DFT results

Q: What does DFT-r2SCAN give for an AuCo₂CuSn₄(101̄0) slab in P3̄m1 (10.5 Å thick film)?
A: The work function is 4.40 eV.

Task: estimate the rMGGAC result for a B1 AsIn(001) slab (11.3 Å thick film) (remark: doubtful: the run may have ended in a false, metastable or unconverged electronic or spin state).
Answer: work function 4.75 eV
In the lab, AsIn (F-43m) shows a work function of 4.55 eV (300 K, photoelectric emission).

Task: estimate the r²SCAN+SOC result for the (100) surface of IrB in Cmcm (4.0 Å film).
Answer: work function 5.15 eV

Task: estimate the DFT-r2SCAN result for the (010) surface of NbTi5C6 in C2/m (13.8 Å film).
Answer: work function 3.79 eV

Task: estimate the HSE12s result for a C₂La₂O(010) slab in C2/c (6.4 Å thick film).
Answer: work function 1.95 eV

Task: estimate the HISS result for a C₃Cr₂Ta₂(110) slab in C2/m (8.6 Å thick film).
Answer: work function 3.18 eV

Task: estimate the DFT-PBEsol result for a LaMgZn(101̄0) slab in P6̄2m (6.4 Å thick film).
Answer: work function 2.83 eV

Task: estimate the DFT-HSE06 result for a GaIn₂Sb₃(110) slab in C2/m (8.6 Å thick film).
Answer: work function 4.45 eV

Q: What does DFT-r2SCAN give for a GaRhSr(101) slab in P4/nmm (15.0 Å thick film)?
A: The work function is 3.71 eV.

Q: What does rVV10 give for a (101)-oriented film of Ag₂Cu₃ (slab thickness of about 8 Å)?
A: The work function is 4.64 eV.

Task: estimate the rMS-RPBEl result for the (001) surface of USb in Fm-3m (9.1 Å film).
Answer: work function 3.49 eV

Task: estimate the r²SCAN+SOC result for a CaGe₂PdPt(100) slab in I4̄m2 (4.3 Å thick film).
Answer: work function 3.99 eV

Q: What does DFT (LDA) give for a (100)-oriented film of Au₄GaHf (film thickness ca. 7 Å, Miller indices {110} in the underlying tetragonal lattice, Ni substitution at the outermost Au positions)?
A: The work function is 4.27 eV.

Task: estimate the DFT-r2SCAN result for the (100) surface of SrAuAs in I41md (8.8 Å film).
Answer: work function 3.10 eV

Q: What does HISS give for a (100)-oriented film of CTi₂ (slab thickness of about 10 Å)?
A: The work function is 2.46 eV.

Q: What does EV93 give for a CHf₂Pb MAX phase(112̄0) slab (5.0 Å thick film)?
A: The work function is 3.07 eV.